Relaxed structures from a DFT study of Hf on Si's site near the interface of orthorhombic Hf0.5Zr0.5O2(100) on amorphous SiO2

They can include metastable forms and reference structures, such as a clean host or a free molecule. Learned potentials proposed many of the starting structures, and made any amorphous part.

A periodic cell (Hf26O174Si36Zr25, charge +2), relaxed in r2SCAN:
261
Lattice="11.3069 0 0 0.0483 11.343 0 0 0 25.8547" pbc="T T T"
O 9.678 8.018 0.021
O 11.222 10.29 0.026
O 6.748 1.083 0.141
O 2.842 6.021 0.157
O 4.906 7.686 0.235
O 7.239 8.847 0.238
O 9.315 1.919 0.303
O 0.313 6.791 0.347
O 4.854 4.147 0.419
O 2.492 10.982 0.369
Zr 2.413 1.878 0.971
Zr 9.098 4.138 0.978
Hf 1.064 4.987 0.977
Zr 11.309 8.635 1.195
Hf 3.594 9.392 1.174
Zr 4.648 5.883 1.301
Zr 6.849 10.717 1.259
Hf 10.474 0.63 1.428
Hf 5.908 2.795 1.363
Hf 8.218 7.426 1.415
O 8.812 10.745 1.72
O 4.249 1.597 1.772
O 10.915 3.694 1.834
O 6.591 6.213 1.864
O 1.878 8.47 1.887
O 7.692 3.331 2.448
O 2.029 3.429 2.428
O 5.34 10.1 2.417
O 0.953 1.101 2.457
O 8.891 5.628 2.592
O 9.921 7.941 2.562
O 6.49 1.041 2.733
O 3.213 5.6 2.661
O 4.171 7.931 2.689
O 11.049 10.252 2.684
O 0.707 6.127 2.936
O 5.296 4.03 3.012
O 7.492 8.688 2.975
O 3.028 10.706 3.002
O 9.796 1.618 3.111
Zr 4.629 0.528 3.637
Zr 0.261 2.86 3.635
Zr 2.433 7.329 3.646
Zr 7.065 5.121 3.668
Zr 9.283 9.71 3.727
Hf 7.959 1.823 4.027
Hf 3.44 4.087 4.022
Hf 10.309 6.314 4.021
Hf 5.666 8.596 3.989
Hf 1.267 10.893 3.988
O 3.493 1.989 4.445
O 10.334 4.247 4.515
O 5.829 6.539 4.477
O 1.251 8.803 4.496
O 8.088 11.106 4.522
O 0.517 1.286 5.036
O 5.068 10.346 5.046
O 7.302 3.562 5.075
O 2.763 5.815 5.126
O 9.574 8.104 5.062
O 1.685 3.559 5.228
O 8.48 5.837 5.228
O 6.177 1.301 5.324
O 3.946 8.085 5.28
O 10.727 10.392 5.272
O 4.689 4.249 5.718
O 0.199 6.531 5.714
O 6.965 8.816 5.694
O 2.489 11.082 5.707
O 9.175 2.017 5.761
Zr 2.319 1.806 6.296
Zr 9.113 4.088 6.312
Zr 4.586 6.346 6.299
Zr 0.073 8.637 6.281
Zr 6.86 10.9 6.301
Hf 10.371 0.637 6.622
Hf 8.131 7.426 6.604
Hf 3.66 9.685 6.63
Hf 5.867 2.881 6.673
Hf 1.371 5.133 6.659
O 6.444 6.228 7.114
O 1.928 8.568 7.14
O 4.15 1.729 7.196
O 10.96 3.972 7.166
O 8.689 10.829 7.172
O 0.838 1.126 7.608
O 7.636 3.431 7.734
O 3.152 5.656 7.697
O 9.899 7.954 7.653
O 5.421 10.234 7.697
O 11.039 10.216 7.841
O 2.007 3.39 7.932
O 8.794 5.689 7.853
O 4.285 7.981 7.875
O 6.538 1.158 7.981
O 0.76 6.266 8.344
O 7.521 8.56 8.347
O 9.773 1.746 8.432
O 5.251 3.958 8.423
O 3.071 10.818 8.377
Zr 6.958 5.218 8.926
Zr 2.508 7.426 8.883
Zr 9.22 9.745 8.899
Zr 4.76 0.634 8.985
Zr 0.188 2.891 8.959
Hf 1.223 10.842 9.149
Hf 10.223 6.428 9.194
Hf 3.437 4.038 9.348
Hf 5.705 8.706 9.303
Hf 7.941 1.927 9.363
O 5.706 6.62 9.686
O 1.215 8.773 9.672
O 10.33 4.367 9.839
O 3.538 1.969 9.988
O 8.265 11.264 9.972
O 0.623 1.222 10.131
O 2.742 5.82 10.257
O 9.617 8.163 10.251
O 5.09 10.448 10.34
O 7.314 3.7 10.425
O 8.428 5.976 10.409
O 10.717 10.391 10.389
O 3.887 8.201 10.54
O 6.192 1.448 10.637
O 1.61 3.542 10.609
O 0.045 6.579 11.026
O 7.02 8.95 10.959
O 4.675 4.291 11.061
O 2.257 10.854 11.085
O 9.168 2.196 11.162
Zr 2.194 1.561 11.515
Zr 9.053 4.277 11.52
Zr 4.473 6.393 11.459
Zr 0.124 8.696 11.47
Hf 10.028 0.427 11.707
Zr 6.777 10.969 11.707
Hf 1.247 5.254 11.835
Hf 8.249 7.548 11.835
Hf 5.924 3.043 12.133
O 6.408 6.371 12.162
Hf 3.478 9.586 12.188
O 1.909 8.29 12.256
O 10.891 3.979 12.517
O 8.497 11.106 12.62
O 0.284 1.466 12.654
O 3.02 5.795 12.828
O 3.505 0.89 12.933
O 9.883 8.18 12.893
O 8.796 5.81 13.005
O 10.973 10.308 12.992
O 5.228 10.361 13.146
O 6.117 1.256 13.15
O 1.949 3.253 13.21
O 4.639 7.755 13.159
O 7.464 3.817 13.254
Si 0.332 2.878 13.419
O 7.301 8.306 13.529
O 4.54 3.354 13.591
Si 6.118 7.244 13.575
Si 4.83 0.489 13.806
O 0.812 5.853 13.757
O 2.658 9.804 14.043
Si 10.324 9.243 14.064
Si 7.835 5.163 14.175
Si 2.295 6.074 14.321
Si 3.164 3.444 14.397
O 6.506 6.042 14.628
O 0.32 8.636 14.79
O 11.26 2.765 14.926
Si 1.892 8.862 15.111
O 2.875 4.826 15.17
O 2.589 7.403 15.158
O 9.221 9.521 15.211
O 4.756 0.655 15.423
O 2.798 2.257 15.448
O 8.721 5.011 15.504
O 0.368 0.256 15.977
Si 11.081 1.741 16.161
O 9.47 1.633 16.268
Si 4.036 1.781 16.385
O 4.872 3.18 16.53
O 9.611 7.305 16.561
O 1.868 9.521 16.594
Si 9.279 8.887 16.732
Si 9.421 5.72 16.796
O 7.359 3.095 16.987
O 10.779 4.891 17.099
Si 0.655 10.454 17.124
O 0.446 2.482 17.428
O 10.545 9.67 17.421
Si 8.529 2.119 17.483
Si 5.971 3.57 17.65
O 7.882 9.051 17.585
O 3.69 1.317 17.9
O 6.07 5.109 18.134
O 7.88 0.823 18.166
Si 10.907 3.658 18.161
O 8.614 5.497 18.167
O 9.484 2.942 18.524
O 1.162 11.187 18.468
O 5.612 2.706 18.972
Si 7.042 8.758 18.996
Si 7.3 5.668 19.063
O 5.407 8.971 19.133
Si 4.309 1.823 19.338
O 7.213 7.221 19.388
O 0.333 4.144 19.488
O 0.955 6.778 19.65
Hf 8.419 0.139 19.884
Si 0.527 10.924 19.929
O 10.316 0.174 19.977
O 0.457 9.325 20.067
O 7.698 9.712 20.114
O 4.843 0.573 20.195
O 2.956 8.493 20.182
O 3.322 2.646 20.342
Si 0.921 5.326 20.379
O 7.409 4.878 20.477
Si 1.407 8.109 20.472
Si 4.532 8.697 20.493
O 2.44 5.037 20.802
O 1.327 0.266 21.107
O 4.932 4.547 21.107
O 8.013 1.497 21.169
Si 3.473 3.945 21.335
O 5.09 7.42 21.318
O 4.716 9.85 21.619
Si 4.74 0.097 21.744
Si 6.41 4.635 21.732
O 0.065 5.437 21.753
O 1.048 7.856 22.041
O 3.44 0.625 22.513
Si 7.186 1.751 22.492
O 6.7 3.278 22.543
Si 1.835 0.629 22.574
O 5.992 0.662 22.589
O 6.424 5.837 22.825
Si 0.397 6.594 22.832
Si 5.394 7.082 22.863
O 3.286 3.742 22.95
O 1.394 2.085 23.151
O 4.022 6.744 23.65
O 10.363 6.82 23.699
O 6.085 8.293 23.723
O 1.36 10.895 23.683
O 8.155 1.523 23.78
O 1.554 6.206 23.884
Si 2.473 2.909 24.077
Si 2.768 6.955 24.655
O 3.368 1.889 24.973
O 2.569 8.466 25.23
Si 5.841 8.707 25.248
Si 7.943 1.948 25.292
Si 10.167 6.47 25.272
Si 1.177 11.115 25.257
O 1.816 3.624 25.444
O 10.671 4.819 25.534
O 7.426 3.436 25.687
O 5.18 10.133 25.665
O 0.618 1.244 25.769
O 8.636 5.922 25.835

A periodic cell (Hf26O174Si36Zr25), relaxed in r2SCAN:
261
Lattice="11.3069 0 0 0.0483 11.343 0 0 0 25.8547" pbc="T T T"
O 9.677 8.042 0.026
O 11.225 10.303 0.023
O 6.758 1.094 0.144
O 2.856 6.05 0.201
O 4.929 7.689 0.225
O 7.248 8.863 0.237
O 9.328 1.928 0.302
O 0.315 6.804 0.348
O 4.862 4.139 0.429
O 2.481 10.981 0.406
Zr 2.446 1.896 0.939
Hf 1.077 4.99 0.924
Zr 9.113 4.165 0.969
Hf 3.564 9.35 1.106
Zr 11.308 8.645 1.193
Zr 4.65 5.879 1.299
Zr 6.851 10.724 1.268
Hf 10.49 0.644 1.434
Hf 5.923 2.808 1.375
Hf 8.229 7.444 1.415
O 8.82 10.762 1.726
O 4.268 1.61 1.774
O 10.924 3.716 1.829
O 6.598 6.228 1.87
O 1.866 8.478 1.908
O 7.71 3.348 2.449
O 2.046 3.459 2.42
O 5.342 10.115 2.413
O 0.963 1.124 2.459
O 8.903 5.647 2.593
O 9.93 7.957 2.57
O 6.506 1.051 2.739
O 3.264 5.621 2.707
O 4.173 7.953 2.671
O 11.057 10.27 2.687
O 5.315 4.027 3.029
O 0.727 6.141 2.95
O 7.497 8.713 2.97
O 3.034 10.732 3.036
O 9.808 1.639 3.113
Zr 4.623 0.536 3.625
Zr 0.285 2.882 3.619
Zr 2.435 7.351 3.635
Zr 7.073 5.141 3.667
Zr 9.293 9.726 3.729
Hf 7.97 1.841 4.026
Hf 3.45 4.103 4.036
Hf 10.327 6.327 4.02
Hf 5.663 8.617 3.973
Hf 1.277 10.911 3.988
O 3.5 2.004 4.451
O 10.343 4.26 4.514
O 5.837 6.557 4.479
O 1.255 8.821 4.511
O 8.105 11.125 4.525
O 0.525 1.309 5.036
O 5.079 10.364 5.04
O 7.314 3.581 5.078
O 2.766 5.838 5.15
O 9.586 8.12 5.066
O 1.694 3.58 5.232
O 8.489 5.854 5.228
O 6.195 1.32 5.332
O 3.957 8.107 5.272
O 10.731 10.41 5.278
O 4.7 4.27 5.729
O 0.197 6.542 5.729
O 6.977 8.833 5.682
O 2.487 11.101 5.725
O 9.181 2.034 5.767
Zr 2.324 1.823 6.296
Zr 9.127 4.106 6.309
Zr 4.591 6.371 6.299
Zr 0.09 8.655 6.283
Zr 6.871 10.914 6.297
Hf 10.382 0.655 6.622
Hf 8.141 7.448 6.6
Hf 3.666 9.702 6.624
Hf 5.881 2.898 6.674
Hf 1.384 5.155 6.67
O 6.451 6.245 7.116
O 1.944 8.575 7.14
O 4.16 1.747 7.187
O 10.971 3.985 7.168
O 8.698 10.847 7.177
O 0.844 1.146 7.61
O 7.648 3.45 7.737
O 3.168 5.673 7.716
O 9.91 7.972 7.656
O 5.423 10.253 7.672
O 11.05 10.238 7.842
O 2.019 3.407 7.938
O 8.802 5.708 7.851
O 4.297 7.999 7.872
O 6.553 1.176 7.985
O 7.531 8.58 8.337
O 9.783 1.762 8.438
O 5.259 3.964 8.434
O 0.771 6.277 8.357
O 3.079 10.83 8.388
Zr 6.965 5.237 8.927
Zr 2.521 7.456 8.897
Zr 9.233 9.759 8.904
Zr 4.769 0.658 8.975
Zr 0.199 2.903 8.962
Hf 10.226 6.447 9.194
Hf 1.232 10.841 9.16
Hf 5.717 8.724 9.3
Hf 7.952 1.946 9.369
Hf 3.442 4.062 9.357
O 5.711 6.625 9.691
O 1.209 8.783 9.659
O 10.319 4.372 9.827
O 3.542 1.984 9.992
O 8.287 11.289 9.98
O 0.648 1.231 10.126
O 2.745 5.844 10.273
O 9.619 8.179 10.251
O 5.16 10.479 10.275
O 7.321 3.722 10.434
O 8.428 5.998 10.413
O 10.727 10.405 10.396
O 3.907 8.223 10.549
O 6.2 1.476 10.643
O 1.611 3.567 10.616
O 11.323 6.568 11.032
O 7.031 8.963 10.954
O 4.676 4.306 11.07
O 2.264 10.845 11.131
O 9.178 2.216 11.169
Zr 2.203 1.567 11.518
Zr 9.066 4.298 11.514
Zr 4.477 6.42 11.463
Zr 0.155 8.688 11.478
Hf 10.016 0.427 11.712
Zr 6.763 10.978 11.695
Hf 8.255 7.578 11.849
Hf 1.259 5.288 11.85
Hf 5.931 3.062 12.135
O 6.41 6.39 12.17
O 1.862 8.235 12.286
Hf 3.388 9.53 12.303
O 10.897 4.001 12.521
O 0.287 1.49 12.647
O 8.482 11.116 12.619
O 3.039 5.806 12.849
O 9.9 8.2 12.905
O 3.502 0.973 12.96
O 8.803 5.826 13.01
O 10.978 10.345 13.006
O 5.202 10.388 13.11
O 6.116 1.274 13.153
O 1.959 3.278 13.213
O 4.64 7.764 13.188
O 7.476 3.827 13.263
Si 0.345 2.898 13.411
O 7.312 8.309 13.545
O 4.564 3.4 13.613
Si 6.128 7.26 13.584
Si 4.822 0.507 13.794
O 0.82 5.848 13.777
Si 10.343 9.271 14.066
Si 7.838 5.179 14.171
O 2.721 9.859 14.162
Si 2.299 6.096 14.333
Si 3.177 3.475 14.395
O 6.506 6.044 14.635
O 0.331 8.682 14.821
O 11.286 2.773 14.926
O 2.881 4.846 15.187
O 2.58 7.42 15.184
Si 1.906 8.897 15.153
O 9.228 9.541 15.213
O 4.773 0.671 15.419
O 2.814 2.286 15.455
O 8.727 5.03 15.507
O 0.388 0.266 16
Si 11.111 1.756 16.163
O 9.497 1.651 16.271
Si 4.054 1.795 16.374
O 4.894 3.192 16.535
O 9.613 7.323 16.577
Si 9.271 8.906 16.726
O 1.84 9.497 16.669
Si 9.427 5.736 16.795
O 7.385 3.114 16.988
O 10.787 4.91 17.106
Si 0.639 10.459 17.152
O 0.465 2.509 17.432
O 10.512 9.701 17.445
Si 8.552 2.133 17.481
Si 5.993 3.58 17.649
O 7.863 9.055 17.575
O 3.715 1.326 17.895
O 6.085 5.117 18.141
O 7.893 0.838 18.154
Si 10.921 3.678 18.167
O 8.626 5.504 18.172
O 9.502 2.95 18.53
O 1.121 11.216 18.495
O 5.644 2.709 18.97
Si 7.032 8.757 18.987
Si 7.315 5.673 19.07
O 5.396 8.947 19.127
Si 4.34 1.824 19.331
O 7.227 7.226 19.395
O 0.331 4.164 19.504
O 0.984 6.777 19.676
Hf 8.383 0.151 19.886
O 10.272 0.141 20.011
Si 0.497 10.923 19.954
O 0.454 9.322 20.073
O 7.671 9.72 20.107
O 4.889 0.572 20.178
O 2.956 8.52 20.199
O 3.355 2.641 20.34
Si 0.938 5.327 20.412
O 7.426 4.884 20.483
Si 1.413 8.117 20.495
Si 4.536 8.694 20.504
O 2.453 5.011 20.822
O 1.278 0.282 21.128
O 4.95 4.547 21.097
O 7.999 1.514 21.172
O 5.073 7.415 21.332
Si 3.5 3.929 21.354
O 4.759 9.856 21.61
Si 4.75 0.103 21.732
Si 6.42 4.648 21.738
O 0.092 5.448 21.787
O 1.055 7.87 22.059
O 3.429 0.618 22.451
Si 7.185 1.765 22.506
Si 1.83 0.654 22.581
O 5.984 0.682 22.593
O 6.711 3.295 22.554
O 6.435 5.852 22.822
Si 0.419 6.61 22.871
Si 5.385 7.084 22.886
O 3.344 3.713 22.963
O 1.408 2.125 23.122
O 4.033 6.728 23.68
O 10.372 6.842 23.713
O 6.093 8.303 23.717
O 1.368 10.925 23.693
O 8.158 1.529 23.785
O 1.575 6.237 23.919
Si 2.503 2.894 24.095
Si 2.788 6.994 24.709
O 3.329 1.808 24.951
O 2.616 8.522 25.206
Si 5.856 8.722 25.247
Si 7.954 1.957 25.303
Si 10.168 6.491 25.294
Si 1.19 11.13 25.272
O 1.853 3.636 25.438
O 10.664 4.833 25.517
O 7.441 3.448 25.681
O 5.197 10.148 25.652
O 0.62 1.257 25.774
O 8.628 5.945 25.836

A periodic cell (Hf26O174Si36Zr25, charge -1, net moment 1 μB), relaxed in r2SCAN:
261
Lattice="11.3069 0 0 0.0483 11.343 0 0 0 25.8547" pbc="T T T"
O 9.678 8.045 0.029
O 11.23 10.297 0.018
O 6.76 1.092 0.13
O 2.861 6.05 0.195
O 4.932 7.683 0.222
O 7.25 8.864 0.23
O 9.331 1.929 0.292
O 0.322 6.812 0.342
O 4.867 4.145 0.411
O 2.483 10.983 0.402
Zr 2.44 1.898 0.942
Hf 1.079 4.998 0.937
Zr 9.112 4.17 0.971
Hf 3.567 9.359 1.12
Zr 11.308 8.647 1.203
Zr 4.652 5.875 1.305
Zr 6.852 10.727 1.269
Hf 10.487 0.645 1.434
Hf 5.919 2.812 1.367
Hf 8.227 7.447 1.418
O 8.82 10.766 1.714
O 4.266 1.613 1.76
O 10.922 3.717 1.822
O 6.599 6.229 1.861
O 1.869 8.477 1.899
O 7.706 3.349 2.439
O 2.04 3.461 2.406
O 5.339 10.115 2.408
O 0.963 1.125 2.454
O 8.902 5.65 2.586
O 9.926 7.959 2.572
O 6.502 1.054 2.723
O 3.248 5.622 2.696
O 4.172 7.951 2.669
O 11.052 10.274 2.684
O 0.719 6.142 2.939
O 5.308 4.04 3.006
O 7.494 8.718 2.96
O 3.032 10.729 3.025
O 9.805 1.641 3.103
Zr 4.623 0.539 3.627
Zr 0.28 2.883 3.622
Zr 2.436 7.354 3.643
Zr 7.072 5.144 3.669
Zr 9.293 9.727 3.739
Hf 7.966 1.841 4.024
Hf 3.444 4.106 4.033
Hf 10.324 6.328 4.027
Hf 5.663 8.619 3.979
Hf 1.276 10.912 3.991
O 3.49 2.007 4.426
O 10.337 4.26 4.503
O 5.836 6.559 4.467
O 1.247 8.821 4.499
O 8.095 11.125 4.508
O 0.519 1.312 5.034
O 5.072 10.366 5.036
O 7.307 3.582 5.066
O 2.76 5.839 5.14
O 9.58 8.123 5.064
O 1.688 3.583 5.215
O 8.488 5.854 5.222
O 6.19 1.322 5.306
O 3.955 8.104 5.265
O 10.732 10.412 5.273
O 4.695 4.272 5.71
O 0.193 6.543 5.721
O 6.972 8.833 5.674
O 2.481 11.099 5.713
O 9.175 2.029 5.754
Zr 2.318 1.829 6.298
Zr 9.12 4.103 6.315
Zr 4.58 6.37 6.307
Zr 0.086 8.66 6.293
Zr 6.861 10.922 6.301
Hf 10.379 0.655 6.635
Hf 8.132 7.448 6.606
Hf 3.657 9.701 6.629
Hf 5.872 2.895 6.669
Hf 1.378 5.153 6.675
O 4.162 1.736 7.138
O 6.444 6.243 7.104
O 1.943 8.553 7.12
O 10.962 3.981 7.156
O 8.698 10.832 7.151
O 0.848 1.152 7.62
O 9.908 7.967 7.649
O 7.64 3.45 7.725
O 3.158 5.681 7.706
O 5.422 10.244 7.666
O 8.791 5.708 7.845
O 11.05 10.242 7.842
O 2.016 3.415 7.909
O 4.294 7.997 7.869
O 6.542 1.182 7.953
O 7.524 8.569 8.332
O 9.764 1.754 8.417
O 5.247 3.971 8.414
O 0.762 6.264 8.354
O 3.063 10.813 8.366
Zr 6.95 5.231 8.928
Zr 2.518 7.447 8.899
Zr 9.225 9.755 8.904
Zr 4.745 0.657 8.973
Zr 0.206 2.893 8.971
Hf 10.219 6.437 9.194
Hf 1.231 10.851 9.194
Hf 5.709 8.727 9.307
Hf 7.94 1.93 9.355
Hf 3.433 4.023 9.379
O 1.18 8.762 9.629
O 5.71 6.629 9.687
O 10.286 4.359 9.808
O 3.501 1.971 9.875
O 8.215 11.263 9.913
O 0.571 1.233 10.157
O 9.614 8.168 10.244
O 2.75 5.846 10.278
O 5.139 10.472 10.288
O 7.311 3.71 10.421
O 8.42 5.989 10.41
O 10.699 10.395 10.394
O 3.908 8.222 10.546
O 6.177 1.475 10.635
O 1.567 3.604 10.574
O 11.322 6.557 11.026
O 7.026 8.948 10.957
O 4.689 4.315 11.062
O 2.232 10.769 11.095
O 9.166 2.195 11.152
Zr 9.058 4.277 11.498
Zr 4.475 6.428 11.466
Zr 0.174 8.683 11.465
Zr 2.194 1.578 11.569
Hf 10.083 0.447 11.72
Zr 6.772 10.973 11.68
Hf 1.268 5.289 11.844
Hf 8.257 7.566 11.843
Hf 5.906 3.045 12.122
O 6.415 6.38 12.167
O 1.876 8.215 12.278
Hf 3.38 9.563 12.294
O 10.895 4.003 12.513
O 8.51 11.112 12.567
O 0.252 1.492 12.739
O 3.048 5.79 12.859
O 9.911 8.186 12.896
O 3.48 0.831 12.987
O 8.805 5.809 13.002
O 11.007 10.325 13.005
O 6.105 1.252 13.145
O 5.245 10.34 13.125
O 1.958 3.296 13.231
O 4.645 7.741 13.202
O 7.47 3.807 13.259
Si 0.343 2.927 13.434
O 4.563 3.369 13.625
Si 6.135 7.243 13.583
O 7.329 8.281 13.556
Si 4.834 0.456 13.796
O 0.825 5.837 13.787
Si 10.353 9.256 14.052
Si 7.839 5.16 14.156
O 2.718 9.832 14.172
Si 2.306 6.083 14.337
Si 3.177 3.47 14.4
O 6.51 6.022 14.634
O 0.323 8.664 14.837
O 11.309 2.838 14.964
O 2.894 4.84 15.203
O 2.573 7.4 15.208
Si 1.903 8.877 15.157
O 9.232 9.54 15.198
O 4.791 0.65 15.427
O 2.818 2.272 15.457
O 8.737 5.025 15.496
O 0.396 0.287 15.999
Si 11.127 1.781 16.162
O 9.51 1.667 16.264
Si 4.062 1.777 16.363
O 4.896 3.178 16.532
O 9.61 7.326 16.58
Si 9.272 8.912 16.709
O 1.831 9.495 16.671
Si 9.425 5.736 16.783
O 7.388 3.118 16.982
O 10.785 4.917 17.118
Si 0.636 10.468 17.14
O 10.503 9.717 17.436
Si 8.557 2.138 17.469
O 0.465 2.511 17.457
Si 5.992 3.576 17.639
O 7.86 9.061 17.561
O 3.725 1.318 17.892
O 7.898 0.838 18.137
O 6.075 5.115 18.133
Si 10.914 3.683 18.175
O 8.616 5.503 18.158
O 9.494 2.952 18.533
O 1.116 11.221 18.49
O 5.652 2.709 18.967
Si 7.031 8.76 18.971
Si 7.307 5.674 19.055
O 5.395 8.955 19.122
Si 4.346 1.823 19.324
O 7.218 7.228 19.377
O 0.311 4.169 19.519
O 0.984 6.779 19.678
Hf 8.382 0.151 19.87
Si 0.497 10.927 19.948
O 10.269 0.139 20.012
O 0.458 9.325 20.065
O 7.673 9.72 20.093
O 4.898 0.575 20.177
O 2.959 8.516 20.199
O 3.361 2.641 20.333
Si 0.933 5.33 20.418
O 7.42 4.891 20.472
Si 1.414 8.121 20.493
Si 4.54 8.697 20.502
O 2.449 5.005 20.816
O 1.274 0.286 21.125
O 4.945 4.556 21.092
O 7.991 1.505 21.163
O 5.085 7.421 21.328
Si 3.498 3.928 21.351
O 4.758 9.86 21.607
Si 4.75 0.107 21.73
Si 6.417 4.653 21.729
O 0.092 5.458 21.793
O 1.052 7.88 22.057
O 3.426 0.623 22.441
Si 7.185 1.765 22.501
O 6.708 3.295 22.536
Si 1.826 0.659 22.58
O 5.982 0.684 22.596
O 6.438 5.854 22.814
Si 0.421 6.622 22.877
Si 5.389 7.087 22.885
O 3.343 3.712 22.958
O 1.405 2.131 23.114
O 4.035 6.728 23.67
O 10.375 6.853 23.715
O 6.094 8.305 23.716
O 1.368 10.928 23.689
O 8.162 1.538 23.775
O 1.584 6.246 23.912
Si 2.499 2.898 24.096
Si 2.796 6.999 24.711
O 3.323 1.807 24.943
O 2.628 8.528 25.197
Si 5.854 8.721 25.249
Si 7.956 1.959 25.299
Si 10.171 6.497 25.298
Si 1.191 11.128 25.272
O 1.85 3.64 25.435
O 10.667 4.841 25.518
O 5.195 10.147 25.649
O 7.442 3.451 25.671
O 0.618 1.256 25.767
O 8.629 5.949 25.83
